{"formula": "an isolated pair of neutral Sc and Xe atoms", "case": "lowest electronic state found, spin-unrestricted", "xc": "scalar-relativistic r2SCAN", "spin-squared expectation value ⟨S²⟩ at 1.2 Å": 8.76, "spin-squared expectation value ⟨S²⟩ at 1.3 Å": 3.76, "spin-squared expectation value ⟨S²⟩ at 1.4 Å": 3.76, "spin-squared expectation value ⟨S²⟩ at 1.5 Å": 0.76, "spin-squared expectation value ⟨S²⟩ at 1.6 Å": 0.76, "spin-squared expectation value ⟨S²⟩ at 1.8 Å": 0.78}